Calculated properties

Formula  Case  Functional  Nuclear quadrupole coupling constant C$_Q$ of ⁷³Ge [MHz]  net spin within the atom's Voronoi cell [electrons]
tetragonal germanium dioxide  substitutional Co impurity at the Ge site, charge -2, spin 3/2, about D2h symmetry, nucleus: Ge with 6 O at 1.81 to 1.96 Å, 3.4 Å from the atom with the most spin, mean of 4 alike  r²SCAN on HSE06 geometries  -12.0  0.002